{"compound": "interfacial As-vacancy–2H complex at the Al2O3/GaAs(001) interface with Ga termination", "system": "1.7 Å into the GaAs from interface 1, the upper cation-terminated (001) face of GaAs against Al2O3", "method": "HSE06", "remark": "one site in one model; a metastable level; the passivant doesn't stay bonded at the defect; the defect moves or rebonds away from this site; includes a wider rearrangement of the stack; its depth differs with its charge; this method missed its lab check", "transition level above valence band of GaAs (+3/+2) [eV]": 0.52}